r²SCAN gives tetragonal YRuIn$_5$ intermetallic (space group P4/mmm) a reflectivity at 450 nm of 57 %, a reflectivity at 550 nm of 53 %, a reflectivity at 633 nm of 50 % and a reflectivity at 650 nm of 50 %.
r²SCAN gives Th2CuC2 (space group I4/mmm) a reflectivity at 450 nm of 39 %, a reflectivity at 550 nm of 40 %, a reflectivity at 633 nm of 41 % and a reflectivity at 650 nm of 41 %.